Computed values

Formula & Symmetry & Method & Result \\
\hline
Tm3Os & Pnma & DFT (r2SCAN) & free-carrier plasma frequency 2.05 eV; v$_F$,rms 2.57 ×10⁵ m/s; bulk resistivity × electron mean free path 32.8 ×10⁻¹⁶ Ω m²; minimum plasma frequency 2.01 eV; max. plasma freq. 2.11 eV; resistivity–mean free path product along the best axis 31.1 ×10⁻¹⁶ Ω m² \\
RbTlMgI$_4$ & P2$_1$/m & r²SCAN+rVV10 & formation energy -1.20 eV per atom \\
Sr2SnO4 & Pbam & DFT (r2SCAN) & ΔE$_{hull}$ 36 meV per atom; crystal binding energy relative to isolated atoms 5.21 eV per atom; density ρ 5.73 g cm⁻³; E$_{form}$ (SOC) -2.603 eV per atom \\
Ca3Zn8Ga3 & Immm & DFT (r2SCAN) & real dielectric function ε$_1$(633 nm) -14; ε″(633 nm) 25 \\